Simulation summary

Calculations on S bound to the Al vacancy in Al<sub>3</sub>Ni<sub>2</sub> [P-3m1] (symmetry-distinct Al site of lowest energy, 5 S–Ni and 6 S–Al contacts) with r2SCAN yield a S vibrational energy ħω (lowest of three modes, frozen host lattice) of 20 meV, a second-lowest of the three local vibrational mode energies of S (host atoms fixed) of 20 meV and a highest of the three localised-mode energies of sulfur (frozen host) of 26 meV.